the aqueous cleavage of the Si-H bond of Si(OSiH3)2(SiH3)-H (a cluster model of silicon's native oxide) by water (helped by NH3), 3 further explicit waters, etchant at 1 mol/L, associative path by r²SCAN-D4/SMD//B3LYP-D4 (remark: this method missed its lab check; the change with temperature is unreliable) -> log₁₀(k_TST/s⁻¹) per bond (80 °C, [etchant] = 1 M) 5.0
HF/HCl-induced Si–Ge scission in Si(GeH3)(OH)2-GeH3 (a cluster mimicking SiGe) in aqueous medium, with 3 extra water molecules treated explicitly, 1 mol L⁻¹ preassembled etchant, via an associative pathway by ωB97M-V/SMD//B3LYP-D4 (remark: this method missed its lab check; ωB97M-V's barriers for Ge and SiGe are far above those from measured etch rates) -> log10 of the reaction rate per bond in 1/s from the Eyring equation at 25 °C with the preassociated etchant complex at 1 M 0.6
the aqueous cleavage of the Si-O bond of Si(OH)3-OC(O)CH3 (a cluster model of deposited SiO2) by F⁻, 3 further explicit waters, etchant at 1 mol/L, associative path by DLPNO-CCSD(T)/CBS//B3LYP-D4 plus ωB97M-V/SMD solvation (remark: this method missed its lab check; the change with temperature is unreliable) -> log₁₀(k_TST/s⁻¹) per bond (80 °C, [etchant] = 1 M) 6.5
OH⁻-mediated scission of the Ge–O bond of the SiGe cluster model Ge(SiH3)3-OH in water, 3 additional explicit water molecules, 1 M etchant, associative mechanism by ωB97M-V/C-PCM//B3LYP-D4 (remark: this method missed its lab check; the change with temperature is unreliable) -> log₁₀(k_TST/s⁻¹) per bond (80 °C, [etchant] = 1 M) 7.1
Zr-O bond scission by aqueous OH⁻ in ZrF3-OSi(OH)3 (a model cluster for Zr silicate), with 3 extra water molecules treated explicitly, 1 mol L⁻¹ etchant, via hydrolysis by r²SCAN-D4/SMD//B3LYP-D4 (remark: this method missed its lab check; the change with temperature is unreliable; the metal has fewer neighbors than in many solids, so may react far more easily than its film; the metal may hold too few waters; ωB97M-V's barriers on metals are below measured ones; forms with a further bridge, which can be much lower, were left out) -> log₁₀(k_TST/s⁻¹) per bond (80 °C, [etchant] = 1 M) 6.8
wet-etch step in which aqueous OH⁻ breaks the Si-O bond of the SiO2 cluster model Si(OH)3-OSi(OSiH3)3, 3 additional explicit water molecules, 1 M etchant, associative mechanism by PBE0-D3(BJ)/SMD//B3LYP-D4 (remark: this method missed its lab check; the change with temperature is unreliable) -> log₁₀(k_TST/s⁻¹) per bond (80 °C, [etchant] = 1 M) 3.8
the aqueous cleavage of the Hf-O bond of Hf(OH)3-OSi(OH)3 (a cluster model of a silicate of Hf) by H3PO4, 3 further explicit waters, etchant at 1 mol/L, a path on which the metal first binds the new group by ωB97M-V/C-PCM//B3LYP-D4 (remark: this method missed its lab check; the metal has fewer neighbors than in many solids, so may react far more easily than its film; the metal may hold too few waters; ωB97M-V's barriers on metals are below measured ones; forms with a further bridge, which can be much lower, were left out) -> log₁₀(k_TST/s⁻¹) per bond (25 °C, [etchant] = 1 M) 2.8
H3PO4 attack on a Si(OH)2F-OSiH3 cluster representing SiO2 with Si–O bond rupture in aqueous medium, 1 further explicit water, etchant at 1 mol/L, associative path by DLPNO-CCSD(T)/CBS//B3LYP-D4 plus ωB97M-V/SMD solvation (remark: this method missed its lab check; the change with temperature is unreliable) -> log₁₀(k_TST/s⁻¹) per bond (80 °C, [etchant] = 1 M) 1.2, log₁₀(k_TST/s⁻¹) per bond (160 °C, [etchant] = 1 M) 1.4
hydrolysis of the silicon-oxygen (Si-O) bond of the SiO2 model cluster SiF3-OSiH3 in water, promoted by ethanoic acid, 3 additional explicit water molecules, 1 M etchant, associative mechanism by LC-ωPBE-D3(BJ)/SMD//B3LYP-D4 (remark: this method missed its lab check; the change with temperature is unreliable) -> log₁₀(k_TST/s⁻¹) per bond (80 °C, [etchant] = 1 M) 7.2
wet-etch step in which aqueous OH⁻ breaks the Ga-As bond of the GaAs cluster model Ga(OH)2(H2O)-AsH2, with 2 extra water molecules treated explicitly, 1 mol L⁻¹ etchant, via hydrolysis by PBE0-D3(BJ)/SMD//B3LYP-D4 (remark: this method missed its lab check; the change with temperature is unreliable; the metal has fewer neighbors than in many solids, so may react far more easily than its film; the metal may hold too few waters; ωB97M-V's barriers on metals are below measured ones) -> log₁₀(k_TST/s⁻¹) per bond (80 °C, [etchant] = 1 M) -0.5
the aqueous cleavage of the Sn-N bond of Sn(OH)3-NHSn(OH)3 (a cluster model of the oxidised surface of a nitride of Sn) by OH⁻, 3 further explicit waters, etchant at 1 mol/L, hydrolysis by PBE0-D3(BJ)/SMD//B3LYP-D4 (remark: this method missed its lab check; the change with temperature is unreliable; the metal has fewer neighbors than in many solids, so may react far more easily than its film; the metal may hold too few waters; ωB97M-V's barriers on metals are below measured ones; forms with a further bridge, which can be much lower, were left out) -> log₁₀(k_TST/s⁻¹) per bond (80 °C, [etchant] = 1 M) 3.7
the aqueous cleavage of the Si-O bond of Si(CH3)(OH)2-OSiH3 (a cluster model of a low-k organosilicate) by H3PO4 with H3O⁺, 3 further explicit waters, etchant at 1 mol/L, its parts already together, associative path by PBE0-D3(BJ)/SMD//B3LYP-D4 (remark: this method missed its lab check; the change with temperature is unreliable) -> log10 of the reaction rate per bond in 1/s from the Eyring equation at 80 °C with the preassociated etchant complex at 1 M -0.7, log10 of the reaction rate per bond in 1/s from the Eyring equation at 160 °C with the preassociated etchant complex at 1 M -0.4